## V2Ga5 (space group #127)
DFT (r2SCAN) results
V 3d PDOS at E_F (states/eV/V atom): 0.35
Ga 4s PDOS at E_F (states/eV/Ga atom): 0.012
Ga 4p PDOS at E_F (states/eV/Ga atom): 0.11

## K3Hg2Cl7 (space group #139)
r²SCAN+rVV10 results
calculated bandgap: 1.03 eV

## PbLaO2Cl (space group #11)
hybrid DFT (HSE06) results
calculated E_g^dir: 4.38 eV
calculated band gap including spin-orbit coupling: 4.06 eV
calculated min. direct gap (incl. SOC): 4.24 eV

## Y4Pd3Al (space group #25)
DFT (r2SCAN) results
unscreened Drude ħω_p: 3.11 eV
minimum unscreened plasma energy over polarizations: 1.96 eV
energy of the lowest plasmon mode: 12.11 eV
plasmonic quality factor −ε_1/ε_2 at 633 nm: 0.27
absorptance averaged over the solar spectrum in the opaque limit: 40 %
daylight transmission at 10 nm thickness: 34 %

## HfTeSe4 (space group #12)
r²SCAN+rVV10 results
effective mass of electrons along the crystallographic b axis: 0.14 mₑ
electron effective mass m_e* at 12° from the (001) normal: 0.16 mₑ
electron mass 12° off the a-axis: 0.77 mₑ

## TiZn6 (space group #166)
DFT (r2SCAN) results
unscreened Drude ħω_p: 4.48 eV
minimum unscreened plasma energy over polarizations: 4.13 eV
energy of the lowest plasmon mode: 13.23 eV
absorptance averaged over the solar spectrum in the opaque limit: 46 %
daylight transmission at 10 nm thickness: 30 %
spectral width of the hyperbolic regime: 0.00 eV

## Nb3SiS6 (space group P6322)
DFT (r2SCAN) results
real relative permittivity (n² − k²) at 633 nm: 19
imaginary part of the dielectric constant at a wavelength of 633 nm: 12

## ZrTi2V (space group #123)
DFT (r2SCAN) results
reflectance (λ = 450 nm): 50 %
reflectance (λ = 550 nm): 50 %
reflectance (λ = 633 nm): 51 %
reflectance (λ = 650 nm): 51 %

## CaPd4In6 (space group I-42m)
DFT (r2SCAN) results
CIE 1976 lightness: 81
colour parameter a*: -3
b* value: -1
CIELAB chroma C*: 3

## EuRu2P2 (space group #139)
DFT (r2SCAN) results
E_f: -1.08 eV atom⁻¹

## Ba6Sb3IBr2 (space group #12)
r²SCAN+rVV10 results
E_f: -1.75 eV atom⁻¹

## In5Te (space group #8)
DFT (r2SCAN) results
reflectance (λ = 450 nm): 74 %
reflectance (λ = 550 nm): 74 %
reflectance (λ = 633 nm): 73 %
reflectance (λ = 650 nm): 73 %

## NaMn3(CO3)4 (space group #155)
r²SCAN+U results
V_zz at the Na nucleus: -0.69 ×10²¹ V/m²
Na-site field-gradient asymmetry parameter: 0.00
unsigned quadrupole coupling constant (QCC) of Na: 1.73 MHz
frequency of the uppermost Na NQR line: 0.866 MHz
V_zz at the Mn nucleus: -1.45 ×10²¹ V/m²
Mn-site field-gradient asymmetry parameter: 0.27

## scheelite-type neodymium(III) arsenate
DFT (r2SCAN) results
bulk modulus K: 149 GPa

## SrSc2Pt2 (space group #139)
DFT (r2SCAN) results
V_zz at the Sr nucleus: 3.01 ×10²¹ V/m²
Sr-site field-gradient asymmetry parameter: 0.00
unsigned quadrupole coupling constant (QCC) of Sr: 22.2 MHz
frequency of the uppermost Sr NQR line: 3.70 MHz
V_zz at the Sc nucleus: 2.48 ×10²¹ V/m²
Sc-site field-gradient asymmetry parameter: 0.00

## MgRuSn (space group #43)
DFT (r2SCAN) results
DOS at E_F: 0.015 per eV per atom